Calculated properties

r²SCAN+D3(BJ) run on ZrAs2O6F2 (#164) finished: theoretical minimum direct band gap = 4.578 eV
r²SCAN+D3(BJ)-ATM run on Ta3TiW4 (#65) finished: electronic density of states near the Fermi level (within about 0.2 eV) = 0.985 states/eV per atom
r2SCAN run on CuAu-ordered Ga0.5Al0.5N (#115), at 2.5 GPa finished: V/N = 10.8 A^3/atom
BEEF-vdW run on Ta4Cr3 (#191) finished: C33 = 372.2 GPa, C44 = 69.99 GPa, ν (Hill average) = 0.335, longitudinal sound speed in the polycrystalline material = 4.958 km s⁻¹, aggregate shear-wave velocity VS = 2.469 km s⁻¹, Debye temperature (elastic) = 330.1 K
HSE06 run on MgAg2GeSe4 (#82), uniaxial [100] strain of +1.6% finished: V/N = 26.1 A^3/atom
r2SCAN run on PbTi2O5 (#59), at 6 GPa finished: theoretical minimum direct band gap = 2.364 eV
LDA+U run on YLuNbAsO8 (#119) finished: me* = 0.61 m_0
LDA run on ordered Ga0.8Al0.2P0.2As0.8 (#160) finished: theoretical minimum direct band gap = 0.535 eV
PBEsol run on BaMg2PtAu (I4mm) finished: V/N = 23.3 A^3/atom
HSE06 run on Ge8SiC (#44) finished: V/N = 20.1 A^3/atom
r2SCAN run on Rb4HCl2Br (#10), in the Cs4HCl2Br lattice finished: theoretical minimum direct band gap = 3.630 eV
HSE06 run on PdAgCu (#156) finished: electronic density of states near the Fermi level (within about 0.2 eV) = 0.278 states/eV per atom, average vF = 10.17 10⁵ m/s
HSE06 run on BaLa2Zn3 (#123) finished: V/N = 29.3 A^3/atom
r2SCAN run on BaAu2InSn (#119) finished: theoretical bandgap energy = 0.00 eV
r2SCAN run on SnTiGe2Te2 (#99), uniaxial [001] strain of +2.4% finished: lowest zone-center optical phonon frequency (negative if imaginary) = 12.67 cm⁻¹
HSE06 run on magnesium cyanamide (MgCN2) (#166), uniaxial [11-20] strain of -3% finished: theoretical minimum direct band gap = 5.973 eV
MACE-MPA-0 (machine-learned potential) run on W2V3MoCr2 (I4mm) finished: ΔHf = -0.05 eV atom⁻¹
r2SCAN run on WPt5 (#10) finished: V/N = 15.3 A^3/atom
PBEsol run on Cr3MoRu2 (#166) finished: V/N = 12.7 A^3/atom
r2SCAN run on Ba2IrNiO6 (#225), +2% (001) biaxial strain finished: V/N = 13.3 A^3/atom
PET-MAD-S 1.6 (machine-learned potential) run on 9R-barium metasilicate, uniaxial [1-100] strain of -4.5% finished: V/N = 11.6 A^3/atom
PBEsol run on Hf2O (P42/mnm) finished: product of resistivity and electron mean free path along the c direction = 13.90 10⁻¹⁶ Ω m²
HSE06 run on Ga4NP2Sb (#156) finished: lowest zone-center optical phonon frequency (negative if imaginary) = 46.18 cm⁻¹
PBEsol run on Lu2In2GaN5 (#166) finished: theoretical minimum direct band gap = 1.276 eV
PBEsol run on RhCu2Zn4 (I4/mmm) finished: theoretical bandgap energy = 0.00 eV
GW (G0W0 from PBEsol) run on ordered CsCuTe0.75Se0.25 (#8) finished: theoretical minimum direct band gap = 2.457 eV
PBEsol run on Ti2Zn (#189) (remark: doubtful: the cell is unstable against strain in DFT) finished: C11 = 104.2 GPa, C12 = 129.1 GPa, C13 = 92.18 GPa, C33 = 189.6 GPa, C44 = 44.97 GPa
HSE06+D3(BJ) run on V3S2 (#139), at 6 GPa finished: V/N = 12.2 A^3/atom
PBEsol run on TiVGe (#139) finished: electronic density of states near the Fermi level (within about 0.2 eV) = 0.565 states/eV per atom, arithmetic mean of the Voigt and Reuss shear moduli = 63.73 GPa, VRH Young's modulus = 169.2 GPa, C11 = 198.1 GPa, C12 = 176.2 GPa, C13 = 99.96 GPa
PBEsol run on SrAuNiZn (R3m) finished: lowest zone-center optical phonon frequency (negative if imaginary) = 41.26 cm⁻¹
OFR2 run on Y3SiC (Pm-3m) finished: ΔHf = -0.59 eV atom⁻¹
EV93 run on Sc6AlN7 (#148) finished: me* = 0.27 m_0